Calculations on Ca2SrMg (Cmmm) with HSE06 yield a V/N of 41 Å³/atom.

Calculations on ZnMgAsI (R-3m) with r2SCAN+D3(BJ) (remark: without LO-TO splitting) yield a highest phonon wavenumber at q = 0 (without LO–TO splitting) of 294 cm-1.